formula  case  method  remark  shortest bond from adsorbate S to surface Ge [Å]  largest change in S-H bond length on adsorption [Å]  largest change in S-C bond length on adsorption [Å]
EtSH adsorbed on bare Ge(111), with adatoms and rest atoms (2×2)  intact molecule, surface coverage 0.60 nm^-2  r²SCAN+rVV10  a bond of the surface opens  2.45  0.028  0.014